Computed values

[ωB97X-D3(BJ)] gaseous SiHClBrI⁺, doublet, cation of: bromochloroiodosilane: Hirshfeld ρs(H) = 0.00, Hirshfeld ρs(Cl) = 0.00, Hirshfeld ρs(Br) = 0.30, Hirshfeld ρs(I) = 0.69
[ωB97X-D3(BJ)] gaseous Si(O)HBr⁻, doublet, anion of: bromohydridooxosilicon: Hirshfeld ρs(H) = 0.10, Hirshfeld ρs(Br) = 0.10
[ωB97X-D3(BJ)] gaseous CHClBrI⁻, doublet, in loosely held pieces, anion of: bromochloroiodomethane: Hirshfeld ρs(H) = 0.04, Hirshfeld ρs(Cl) = 0.16, Hirshfeld ρs(Br) = 0.14, Hirshfeld ρs(I) = 0.00
[ωB97X-D3(BJ)] gaseous Si(O)HBr⁺, doublet, cation of: bromohydridooxosilicon (remark: the ion is at best metastable): Hirshfeld ρs(H) = 0.02, Hirshfeld ρs(Br) = 0.04